polar o-phase of HfO2 (Pca2₁), (001) film at -1% biaxial strain | DFT-LDA (remark: not checked against measurements) | calculated bandgap 4.37 eV